First-principles data

Compound	Space group	Method	Polycrystalline shear wave velocity [km s⁻¹]	Debye characteristic temperature from elastic data [K]
Na2LiTaSSe3	Cm	DFT (PBEsol)	1.163	115.0
SrCr2Sb2	P-3m1	HSE06 hybrid DFT	2.017	220.3